Simulation summary

Task: estimate the HSE06 hybrid DFT result for a (110) film of Sc3Ru2Co (about 9 Å thick ({110} on the underlying cubic axes)).
Answer: mean density of states in a window of roughly ±0.2 eV centred on E$_F$ 0.620 states/eV per atom

Q: What does DFT-LDA give for the (110) GaAgSc$_2$ surface [P4/mmm] (film thickness 9.3 Å)?
A: The mean density of states in a window of roughly ±0.2 eV centred on E$_F$ is 1.009 states/eV per atom.

Task: estimate the MGGAC result for FeMn$_3$Mo$_2$ [R$\bar{3}$m].
Answer: spin polarization P close to the Fermi level 25.93 % and highest spin moment of any atom 2.174 μ_B

Q: What does HSE12 give for RuV$_7$ [I4/mmm]?
A: The calculated band gap is 0.00 eV.

Q: What does HSE06 hybrid DFT give for the (11$\bar{2}$0) InZnPS surface [R3m] (film thickness 12.0 Å)?
A: The electron affinity χ is 3.66 eV.

Q: What does HSE06 hybrid DFT give for the (100) surface of Mn4GaAl5 [C2/m] (11.8 Å film) (remark: doubtful: it includes the strain energy of another functional's geometry)?
A: The specific surface energy is 1.40 J/m2.

Task: estimate the r2SCAN meta-GGA result for the (10$\bar{1}$1) Zr$_3$O$_2$ surface [R$\bar{3}$c] (film thickness 13.8 Å).
Answer: specific surface energy 1.78 J/m2

Task: estimate the HSE06+D3 result for a nanosheet of TeAsI [P2$_1$/m] (3-layer slab).
Answer: mean nearest-neighbour (NN) spacing 2.800 angstrom, thickness t measured between outermost atomic centres 17.83 angstrom and mean interlayer distance 7.008 angstrom

Task: estimate the r2SCAN meta-GGA result for neutral Al$_\text{Zn}$ in Al$_3$Zn$_2$Y$_3$ [Cmcm] (48-atom supercell).
Answer: mean density of states in a window of roughly ±0.4 eV centred on E$_F$ 0.628 states/eV per atom

Task: estimate the r2SCAN meta-GGA result for the (110) RuSr$_2$H$_6$ surface [Fm$\bar{3}$m] (film thickness 10.6 Å).
Answer: calculated band gap 2.25 eV

Q: What does HSE06 hybrid DFT give for GaCuHf [P$\bar{6}$2m]?
A: The calculated band gap is 0.00 eV.

Q: What does DFT-LDA give for PbMn2I6 [C2/m]?
A: The highest spin moment of any atom is 4.751 μ_B.

Task: estimate the LAK result for Sr2SnSbP [Cm] (remark: doubtful: it includes the strain energy of another functional's geometry).
Answer: E$_f$ -0.79 eV per atom

Q: What does DFT (PBEsol) give for Ir$_2$Sc$_3$Mg [P4/mmm]?
A: The bulk modulus B$_0$ is 83 GPa.

Task: estimate the r2SCAN meta-GGA result for neutral V$_\text{Si}$ (next to 4 Ge) in SnGeSi [I$\bar{4}$m2] (30-atom supercell).
Answer: average outward breathing displacement of the defect's nearest neighbours -0.269 angstrom and largest host-atom relaxation distance 0.309 angstrom

Task: estimate the BEEF-vdW result for the (001) surface of Au8Sn [I4/mmm] (8.2 Å film) (remark: doubtful).
Answer: mean density of states in a window of roughly ±0.2 eV centred on E$_F$ 0.269 states/eV per atom

Q: What does HSE06 hybrid DFT give for neutral C$_\text{i}$ in RhTaP [P31m] (supercell size: 27 atoms, reference: pure elements) (remark: doubtful: it includes the strain energy of another functional's geometry)?
A: The ΔE$_f$ is 2.00 eV.

Q: What does r2SCAN+D3(BJ) give for nine-layer rhombohedral barium ruthenate?
A: The mean density of states in a window of roughly ±0.4 eV centred on E$_F$ is 0.588 states/eV per atom.

Task: estimate the HSE06 hybrid DFT result for InHg$_{10}$Ba$_3$ [C2/m].
Answer: mean density of states in a window of roughly ±0.4 eV centred on E$_F$ 0.425 states/eV per atom

Q: What does r2SCAN+D3(BJ) give for a nanosheet of Nb$_2$PtS$_4$Se$_2$ [C2/m] (2-layer slab)?
A: The mean nearest-neighbour (NN) spacing is 2.425 angstrom, the thickness t measured between outermost atomic centres is 9.510 angstrom and the mean interlayer distance is 5.982 angstrom.

Q: What does optB88-vdW give for the (11$\bar{2}$0) WVNb$_2$C$_3$ surface [R3m] (film thickness 7.7 Å)?
A: The workfunction is 4.06 eV.

Q: What does r2SCAN meta-GGA give for Te substituting for Se (next to 2 Pt and 1 Zr) in HfZr2PtSe8 [P2/m] (1 in 16) (remark: doubtful: it includes the strain energy of another functional's geometry)?
A: The substitutional energy is 0.30 eV.

Q: What does EV93 give for Mg$_\text{Bi}$ in BiZr$_2$As [P6$_3$/mmc] (1 of 8 replaced)?
A: The mean density of states in a window of roughly ±0.4 eV centred on E$_F$ is 0.457 states/eV per atom.

Task: estimate the DFT (PBEsol) result for a (001)-cut slab of Nb$_8$TaTi$_2$ (film thickness ~12 Å, plane indexed on the ordered lattice, V replacing the outermost Nb atoms).
Answer: workfunction 3.93 eV

Q: What does HSE06 hybrid DFT give for CuNiRhTa [I$\bar{4}$m2]?
A: The calculated band gap is 0.00 eV.

Q: What does GFN1-xTB (tight binding) give for a neutral Si vacancy (site 8 of 8) in Si2CGe [Cm] (48-atom cell)?
A: The mean density of states in a window of roughly ±0.4 eV centred on E$_F$ is 0.125 states/eV per atom.

Q: What does vdW-DF2 give for a neutral Co-on-Pt antisite in Fe3Co4Pt [I4/mmm] (32-atom cell)?
A: The mean density of states in a window of roughly ±0.4 eV centred on E$_F$ is 0.951 states/eV per atom, the spin polarization P close to the Fermi level is -55.25 %, the M$_{tot}$ per cell is 61.15 μ_B and the highest spin moment of any atom is 2.718 μ_B.

Q: What does HSE06 hybrid DFT give for the (001) AgRbS$_3$ surface [C2/c] (film thickness 3.5 Å)?
A: The calculated band gap is 3.13 eV.

Task: estimate the SevenNet-0 (machine-learned potential) result for NiCo$_4$V [C2/m].
Answer: polycrystalline transverse sound velocity 2.565 km/s and Debye temperature from elastic wave velocities 388.0 K

Measurements on bulk HfO2 (phase not stated) find a smallest direct gap of 5.9 eV.
Q: What does HSE06 hybrid DFT give for the (001) surface of HfO2 [C2/m] (8.1 Å film)?
A: The calculated E$_g$ (direct) is 5.972 eV.

Task: estimate the HLE17 result for the (11$\bar{2}$0) AcCsS$_2$ surface [R$\bar{3}$m] (film thickness 11.1 Å).
Answer: ionization potential (IP) 4.85 eV

Task: estimate the HISS result for a (110)-cut slab of Ru$_2$WSi (film thickness ~8 Å, plane indexed on the ordered lattice, Co replacing the outermost Ru atoms).
Answer: mean density of states in a window of roughly ±0.2 eV centred on E$_F$ 0.386 states/eV per atom